Computed values

Ti2CaBaO6 [Fm-3m], (111) plane strained biaxially by -0.75% by rigid-ion Morse (force field) -> volume 12.0 Å³/atom
Nb8C3N5 [Pmmm], +1.5% biaxial (001) strain at constant perpendicular cell length by PBE -> density of states within about 0.4 eV of the Fermi level 0.438 states/eV per atom, mean in-plane stress, positive in tension 9.508 GPa